[r2SCAN+rVV10] bare Mo(110), inhibitor layer of ethanol (bound by EtOH → C2H5O* + ½ H2), 1.54 nm² cell, 0.7 molecules per nm²: mean O–Mo bond distance between adsorbate and surface = 2.18 Å, average Bader partial charge of the largest surface-bound fragment of a molecule = -0.65 e, Δμ per cell vs. the uninhibited surface (positive for positive end outward) = 0.39 e Å